DFT-HSE06 run on nitrogen replacing a dangling-bond germanium atom back-bonded to three germanium atoms close to the Ge(001)–GeO2 interface, 1.4 angstroms inside the germanium from interface 2 (remark: one site in one model; not checked against measurements) finished: passivation reaction energy (negative if exothermic) exchanging atoms with N2 molecules and Ge (Fermi level at mid-gap of Ge) = 1.78 eV